## LaN4PaTi2 in Pmmn, No. 59
DFT (r2SCAN) results
density: 8.19 g/cm³
energy above competing phases: 152 meV/atom
cohesive energy: 6.55 eV/atom
states at Fermi level: 0.29 per eV per atom

## Ba2MgGe2 in P4/mbm
r²SCANh results
density: 4.73 g/cm³
energy above competing phases: 208 meV/atom

## Pm2Zr2O7 in Ama2
DFT (r2SCAN) results
density: 6.47 g/cm³
energy above competing phases: 23 meV/atom

## CaY7Ag2GeSi6As3 in Cm
DFT (r2SCAN) results
density: 5.01 g/cm³
energy above competing phases: 53 meV/atom
cohesive energy: 4.83 eV/atom
states at Fermi level: 0.29 per eV per atom